DFT results

When AcInO3 [Pnma] is calculated with DFT-r2SCAN, the closest In–O contact distance is 2.17 Å and the closest Ac–O contact distance is 2.49 Å.
When rhombohedral ScPb4Sb3O13 [R3m] is calculated with DFT-r2SCAN, the number of 6s electrons per lead atom in filled states is 1.8, the VBM-referenced center of mass of the occupied Pb 6s partial DOS is -5.43 eV, the number of 6p electrons per lead atom in filled states is 1.0, the VBM-referenced center of mass of the occupied Pb 6p partial DOS is -2.96 eV, the number of 3d electrons per scandium atom in filled states is 1.1 and the VBM-referenced center of mass of the occupied Sc 3d partial DOS is -2.64 eV.